First-principles data

crystal	space group	method	remark	result
EuAl3(BO3)4	C2	r2SCAN and HSE06	signs depend on the cell's orientation	piezoelectric stress coefficient (e14) 1.18 C/m²; piezoelectric stress coefficient (e16) -0.17 C/m²; piezoelectric stress coefficient (e21) -1.05 C/m²; piezoelectric stress coefficient (e22) 1.50 C/m²; piezoelectric stress coefficient (e23) -0.50 C/m²; piezoelectric stress coefficient (e25) 0.67 C/m²
MgTi2O5	Cmc21	DFT-r2SCAN	signs depend on the cell's orientation	piezoelectric stress coefficient (e15) -0.21 C/m²; piezoelectric stress coefficient (e24) -0.39 C/m²; piezoelectric stress coefficient (e31) -1.05 C/m²; piezoelectric stress coefficient (e32) 0.86 C/m²; piezoelectric stress coefficient (e33) -1.02 C/m²
HfVSi₂O₇	C2, monoclinic	r2SCAN+U and HSE06	signs depend on the cell's orientation	piezoelectric stress coefficient (e14) -0.25 C/m²; piezoelectric stress coefficient (e16) -0.04 C/m²; piezoelectric stress coefficient (e21) 0.27 C/m²; piezoelectric stress coefficient (e22) 0.11 C/m²; piezoelectric stress coefficient (e23) 0.19 C/m²; piezoelectric stress coefficient (e25) -0.15 C/m²
BPS₄ (boron thiophosphate)	I222, orthorhombic	r2SCAN+rVV10 and r2SCAN	signs depend on the cell's orientation	piezoelectric stress coefficient (e14) -0.03 C/m²; piezoelectric stress coefficient (e25) 0.02 C/m²; piezoelectric stress coefficient (e36) 0.02 C/m²